Simulation summary

[r²SCAN+rVV10] α-cristobalite SiO2(101) with 4.9 single silanols per nm², C atom (bonded to 3 H and In; one of 3 alike) of intact adsorbed InMe3, coverage 0.61 per nm²: length of the C–H bond = 1.09 angstrom, length of the C–In bond = 2.18 angstrom, z coordinate relative to the highest non-hydrogen atom of the slab without adsorbate = 1.2 angstrom